Task: estimate the r2SCAN on r2SCAN+rVV10 geometries result for a C atom (in C10H9ClHf; bonded to H, 2 C and Hf; one of 7 alike) of reacted HfCp2Cl2 (split into C10H9ClHf (on W), H (on W) and Cl (on W)) on clean W(110) (at a coverage of 0.88/nm²) (remark: other products may be lower; a charge-transfer final state, so the main line may lie higher).
Answer: atoms-in-molecules (AIM) charge on C with the core vacancy present and its charge counted -1.29 e and Bader electrons gained by the adsorbate upon core-hole creation (overestimates the charge transfer) 0.80